Simulation summary

1. monoclinic NiP2 (space group C2/c): GW (G₀W₀@r2SCAN) quasiparticle weight at valence top 0.67, quasiparticle weight at conduction bottom 0.77